Simulation summary

Formula	Space group	System	Functional	Remark	Result
CoSi2	Fm-3m, cubic	Ge_{i}	r2SCAN meta-GGA	not checked against measurements; a lower, disordered structure isn't counted; it pushes an atom of Co off its site	dissolution energy of Ge, referenced to bulk Ge 2.05 eV
Mo(110), with half a layer of O in threefold hollows (2×1)	-	etch step *Mo + *OH + HCl(g) → *Mo-Cl + H2O(g) (HCl turning OH into H2O; once the site has reacted with 1 HCl), periodic surface cell, 1.12 nm² in area	rev-vdW-DF2//r2SCAN+rVV10	not checked against measurements; a better way to the gas may need less	ΔE_des of the gaseous product 0.70 eV
perovskite (BaTiO3)_8 cell with Ti occupying 1 of the Ba positions and 1 more left vacant	-	min-energy config. found, stress = 0, SG Pm, axes apc ≤ bpc ≤ cpc	r2SCAN+rVV10	not checked against measurements; includes local shifts around the defects	mean Ti polar displacement along the a axis 0.000 Å; polar displacement parallel to b averaged over titanium sites 0.058 Å; c component of the average Ti polar displacement 0.438 Å
a-SiO2 slab with 4.1 surface OH per nm²	-	reaction HexSH → C6H13S* + H* (by S-H scission, opening one of the surface's Si-O bonds; HexSH = hexanethiol), 1.45 nm² of surface per supercell	r2SCAN+rVV10	this method missed its lab check on barriers; a lower path may exist; one patch of a glass that a learned potential made; the saddle covers only part of the step; the slab has a lower form	transition-state energy relative to the adsorbed state 1.69 eV; ETS relative to the separated reactants 0.64 eV